DFT results

t-Hf0.5Zr0.5O2:Lu (P42/nmc) with 6.25% Lu on the cation sublattice and 1.56% charge-compensating V_O on the O sublattice, in-plane cell vectors of the polar phase's (111) plane scaled by 0% biaxial strain, own orientation of lowest energy, one special quasi-random Hf15Zr15Lu2O63 cell / DFT-LDA (remark: the same calculation in r2SCAN+rVV10 missed its lab check) / average clamped static dielectric constant: 39.5 / clamped static out-of-plane κ for a fourfold axis about 55° to the film normal: 37.8 / smallest eigenvalue of the static ε_r tensor at zero strain change: 21.6 / intermediate principal low-frequency dielectric constant at constant strain, ionic plus electronic: 45.4 / largest principal static ε_r at constant strain: 51.5